MnBi (P63/mmc): calculated and measured properties

Lattice constant a
- calculated, DFT (PBE): 4.305 Å
- calculated, DFT (PBEsol): 4.222 Å
- calculated, DFT-LDA: 4.138 Å
- lab: 4.29 Å (NiAs type, 298 K, neutron diffraction)